Calculated properties

Within r2SCAN+U, Cr₃B₇O₁₃I (F4̄3c) is found to have a magnitude of the I quadrupole coupling constant of 13.3 MHz and a max. NQR freq. (I) of 3.99 MHz. Within r2SCAN+rVV10, Zr₂TiS₆ (C2/m) is found to have a magnitude of the Ti quadrupole coupling constant of 10.8 MHz and a max. NQR freq. (Ti) of 2.31 MHz. Within r2SCAN+rVV10, Pb2SeS (R-3m) is found to have a magnitude of the S quadrupole coupling constant of 1.36 MHz and a max. NQR freq. (S) of 0.679 MHz. Within DFT (r2SCAN), Ga₂SbS₄ (P4/nnc) is found to have a magnitude of the S quadrupole coupling constant of 10.7 MHz and a max. NQR freq. (S) of 5.44 MHz. Within DFT (r2SCAN), SrCu₂GaAl₂ (Cmcm) is found to have a magnitude of the Cu quadrupole coupling constant of 9.74 MHz, a max. NQR freq. (Cu) of 5.10 MHz, an EFG V_zz (Ga) of -4.20 ×10²¹ V/m², a η of the EFG at Ga of 0.26, a magnitude of the Ga quadrupole coupling constant of 17.4 MHz and a max. NQR freq. (Ga) of 8.78 MHz. Ba₂GaAsN (P2₁/m) was studied in r2SCAN+rVV10, where its magnitude of the As quadrupole coupling constant equals 86.3 MHz, its max. NQR freq. (As) equals 49.0 MHz, its EFG V_zz (N) equals 3.03 ×10²¹ V/m², its η of the EFG at N equals 0.85, its magnitude of the N quadrupole coupling constant equals 1.50 MHz and its max. NQR freq. (N) equals 1.44 MHz. Hf₃CoIrCuAl₃ (P6̄) was studied in DFT (r2SCAN), where its magnitude of the Co quadrupole coupling constant equals 88.5 MHz, its max. NQR freq. (Co) equals 19.0 MHz, its EFG V_zz (Cu) equals 4.06 ×10²¹ V/m², its η of the EFG at Cu equals 0.00, its magnitude of the Cu quadrupole coupling constant equals 21.6 MHz and its max. NQR freq. (Cu) equals 10.8 MHz. Within DFT (r2SCAN), NiCuAl (Pnma) is found to have a magnitude of the Cu quadrupole coupling constant of 12.6 MHz, a max. NQR freq. (Cu) of 6.47 MHz, an EFG V_zz (Al) of -0.98 ×10²¹ V/m², a η of the EFG at Al of 0.89, a magnitude of the Al quadrupole coupling constant of 3.48 MHz and a max. NQR freq. (Al) of 0.938 MHz. C22H34Al2N2 (P-1) was studied in r2SCAN+rVV10, where its magnitude of the Al quadrupole coupling constant equals 22.3 MHz and its max. NQR freq. (Al) equals 6.69 MHz. Within DFT (r2SCAN), CsKB₈O₁₂F₂ (P321) is found to have a magnitude of the K quadrupole coupling constant of 2.45 MHz, a max. NQR freq. (K) of 1.22 MHz, an EFG V_zz (F) of 14.3 ×10²¹ V/m² and a η of the EFG at F of 0.00. Within r2SCAN+U, CoRuO₄ (P2₁/c) is found to have a magnitude of the Ru quadrupole coupling constant of 45.1 MHz and a max. NQR freq. (Ru) of 12.7 MHz. Within r2SCAN+rVV10, C₈H₆Cl₂Cu₂N₄ (P2₁/c) is found to have a magnitude of the Cl quadrupole coupling constant of 11.8 MHz and a max. NQR freq. (Cl) of 6.14 MHz. Eu₂Ni₂Al₃ (C2/m) was studied in DFT (r2SCAN), where its magnitude of the Ni quadrupole coupling constant equals 12.4 MHz and its max. NQR freq. (Ni) equals 6.58 MHz. Within DFT (r2SCAN), V₆AlSb (Amm2) is found to have a magnitude of the Sb quadrupole coupling constant of 31.1 MHz and a max. NQR freq. (Sb) of 9.31 MHz. Within DFT (r2SCAN), ZrTaIr₂ (Pmma) is found to have a magnitude of the Ta quadrupole coupling constant of 330 MHz and a max. NQR freq. (Ta) of 69.0 MHz. RbBaCrO4 (Pnma) was studied in r2SCAN+U, where its magnitude of the Ba quadrupole coupling constant equals 62.1 MHz, its max. NQR freq. (Ba) equals 33.4 MHz, its EFG V_zz (Cr) equals 9.61 ×10²¹ V/m², its η of the EFG at Cr equals 0.15, its magnitude of the Cr quadrupole coupling constant equals 34.9 MHz and its max. NQR freq. (Cr) equals 17.5 MHz. LaY₂Cu₂Ga₂ (R3̄m) was studied in DFT (r2SCAN), where its magnitude of the Ga quadrupole coupling constant equals 19.9 MHz and its max. NQR freq. (Ga) equals 9.94 MHz. MgF₂·2H₂O (C2/m) was studied in r2SCAN+rVV10, where its magnitude of the O quadrupole coupling constant equals 9.17 MHz, its max. NQR freq. (O) equals 2.55 MHz, its EFG V_zz (H) equals 3.58 ×10²¹ V/m², its η of the EFG at H equals 0.14, its magnitude of the H quadrupole coupling constant equals 0.247 MHz and its max. NQR freq. (H) equals 0.194 MHz. TiPd₅Al (P4/mmm) was studied in DFT (r2SCAN), where its magnitude of the Al quadrupole coupling constant equals 1.47 MHz and its max. NQR freq. (Al) equals 0.441 MHz. Within DFT (r2SCAN), NiCuSn₂ (P3̄m1) is found to have a magnitude of the Cu quadrupole coupling constant of 29.2 MHz, a max. NQR freq. (Cu) of 14.6 MHz, an EFG V_zz (Sn) of 8.14 ×10²¹ V/m² and a η of the EFG at Sn of 0.00. Within DFT (r2SCAN), Ti2Au6Zn (C2/m) is found to have a magnitude of the Zn quadrupole coupling constant of 2.69 MHz and a max. NQR freq. (Zn) of 0.734 MHz. Within DFT (r2SCAN), Sr2RhInN (P4/mmm) is found to have a magnitude of the N quadrupole coupling constant of 1.96 MHz and a max. NQR freq. (N) of 1.47 MHz. Within DFT (r2SCAN), La₂MgRh₃Ge₄ (P4̄m2) is found to have a magnitude of the Mg quadrupole coupling constant of 0.910 MHz and a max. NQR freq. (Mg) of 0.273 MHz. Within r2SCAN+U, LiCuScF₆ (P4₂nm) is found to have a magnitude of the Cu quadrupole coupling constant of 163 MHz, a max. NQR freq. (Cu) of 82.2 MHz, an EFG V_zz (Sc) of 2.69 ×10²¹ V/m², a η of the EFG at Sc of 0.76, a magnitude of the Sc quadrupole coupling constant of 14.3 MHz and a max. NQR freq. (Sc) of 2.88 MHz. Zr2TiZn5 (I4/mmm) was studied in DFT (r2SCAN), where its magnitude of the Ti quadrupole coupling constant equals 18.7 MHz and its max. NQR freq. (Ti) equals 4.02 MHz. Within DFT (r2SCAN), Pt2ZnGa (P4/mmm) is found to have a magnitude of the Ga quadrupole coupling constant of 11.4 MHz and a max. NQR freq. (Ga) of 5.68 MHz. Ba2ScPt4Ga3 (P-4m2) was studied in DFT (r2SCAN), where its magnitude of the Sc quadrupole coupling constant equals 13.3 MHz and its max. NQR freq. (Sc) equals 2.85 MHz. RbK₂MnCl₆ (P2₁/c) was studied in r2SCAN+U+rVV10, where its magnitude of the K quadrupole coupling constant equals 1.68 MHz, its max. NQR freq. (K) equals 0.932 MHz, its EFG V_zz (Mn) equals -4.68 ×10²¹ V/m², its η of the EFG at Mn equals 0.20, its magnitude of the Mn quadrupole coupling constant equals 37.3 MHz and its max. NQR freq. (Mn) equals 11.1 MHz. Within DFT (r2SCAN), Rb₂ThF₆ (P6̄2m) is found to have a magnitude of the Th quadrupole coupling constant of 514 MHz and a max. NQR freq. (Th) of 154 MHz. Ni(VO)₂(PO₄)₂ (P2₁/c) was studied in r2SCAN+U, where its magnitude of the V quadrupole coupling constant equals 9.52 MHz, its max. NQR freq. (V) equals 2.03 MHz, its EFG V_zz (P) equals -1.47 ×10²¹ V/m² and its η of the EFG at P equals 0.96. KNiVO₄·H₂O (Pmn2₁) was studied in r2SCAN+U, where its magnitude of the Ni quadrupole coupling constant equals 5.45 MHz, its max. NQR freq. (Ni) equals 2.78 MHz, its EFG V_zz (V) equals -1.91 ×10²¹ V/m², its η of the EFG at V equals 0.59, its magnitude of the V quadrupole coupling constant equals 2.40 MHz and its max. NQR freq. (V) equals 0.495 MHz. Within DFT (r2SCAN), Ba₂Au₃GaAl₄ (P4̄m2) is found to have a magnitude of the Ga quadrupole coupling constant of 31.0 MHz and a max. NQR freq. (Ga) of 15.5 MHz.